First-principles data

r²SCAN+rVV10 with HSE06 band edges gives a N dopant on a S site in InGeS3 [P-31m] an unpaired-spin count for q = +1 of 0.00, an unpaired-spin count for q = 0 of 1 and an unpaired-spin count for q = -1 of 0.00.
r²SCAN with HSE06 band edges predicts that P on Si's site in Cd2Si2AsP3 [C2] has an unpaired-spin count for q = +1 of 0.00, an unpaired-spin count for q = 0 of 1 and an unpaired-spin count for q = -1 of 0.00.
r²SCAN with HSE06 band edges predicts that a C dopant on an O site in Y2Mo4O15 [P21/c] (site 4e at 0.26 0.64 0.38) (remark: further charges may be stable) has an unpaired-spin count for q = +4 of 0.00, an unpaired-spin count for q = +2 of 0.00, an unpaired-spin count for q = +1 of 1, an unpaired-spin count for q = 0 of 0.00, an unpaired-spin count for q = -1 of 1 and an unpaired-spin count for q = -2 of 0.00.
r²SCAN+rVV10 with HSE06 band edges predicts that a N dopant on a S site in GeSeS [P21/c] has an unpaired-spin count for q = +1 of 0.00, an unpaired-spin count for q = 0 of 1 and an unpaired-spin count for q = -1 of 0.00.
r²SCAN with HSE06 band edges predicts that a native Ca interstitial in CaCu2O4 [I41/a] has an unpaired-spin count for q = +2 of 0.00, an unpaired-spin count for q = +1 of 1 and an unpaired-spin count for q = 0 of 2.
r²SCAN with HSE06 band edges predicts that a N dopant on an O site in pseudowollastonite (calcium metasilicate) [C2/c] (site 8f at 0.11 0.33 0.12) (remark: further charges may be stable) has an unpaired-spin count for q = 0 of 1 and an unpaired-spin count for q = -1 of 0.00.
r²SCAN with HSE06 band edges predicts that C on O's site in BaMo4O8(PO4)2 [I-42m] (site 8i at 0.13 0.13 0.59) (remark: further charges may be stable) has an unpaired-spin count for q = 0 of 0.00, an unpaired-spin count for q = -1 of 1 and an unpaired-spin count for q = -2 of 0.00.
r²SCAN+rVV10 with HSE06 band edges gives a S dopant on a F site in C6H2PO2F5 [P21] (site 2a at 0.22 0.74 0.64) an unpaired-spin count for q = +1 of 0.00, an unpaired-spin count for q = 0 of 1 and an unpaired-spin count for q = -1 of 0.00.
r²SCAN with HSE06 band edges predicts that N on Se's site in HgRh2Se4 [Fd-3m] has an unpaired-spin count for q = +1 of 0.00, an unpaired-spin count for q = 0 of 1 and an unpaired-spin count for q = -1 of 0.00.
r²SCAN with HSE06 band edges gives a vacant In site in orthorhombic silver indium sulfide (remark: further charges may be stable) an unpaired-spin count for q = -3 of 0.00.
r²SCAN with HSE06 band edges predicts that a Li dopant on a Sr site in Sr5Ge2N6 [C2/c] (site 8f at 0.16 0.41 0.72) (remark: further charges may be stable) has an unpaired-spin count for q = 0 of 1 and an unpaired-spin count for q = -1 of 0.00.
r²SCAN with HSE06 band edges gives interstitial O in YAlO3 [Pnma] (remark: further charges may be stable) an unpaired-spin count for q = +1 of 1, an unpaired-spin count for q = 0 of 0.00 and an unpaired-spin count for q = -2 of 0.00.
r²SCAN with HSE06 band edges gives a N dopant on an O site in strontium peroxide [Pnma] (site 4c at 0.37 0.25 0.57) an unpaired-spin count for q = +1 of 0.00, an unpaired-spin count for q = 0 of 1 and an unpaired-spin count for q = -1 of 0.00.
r²SCAN with HSE06 band edges predicts that a Na-on-Ba antisite in NaBa3TaO6 [R-3c] has an unpaired-spin count for q = +1 of 0.00, an unpaired-spin count for q = 0 of 1 and an unpaired-spin count for q = -1 of 0.00.
r²SCAN with HSE06 band edges gives Se vacancy in Mg2ZnSe2S [Cmc21] an unpaired-spin count for q = +2 of 0.00, an unpaired-spin count for q = 0 of 0.00 and an unpaired-spin count for q = -1 of 1.
r²SCAN with HSE06 band edges predicts that a native Ti interstitial in zirconium titanate [P2/c] (remark: further charges may be stable) has an unpaired-spin count for q = +4 of 0.00, an unpaired-spin count for q = +3 of 1, an unpaired-spin count for q = +1 of 1 and an unpaired-spin count for q = 0 of 0.00.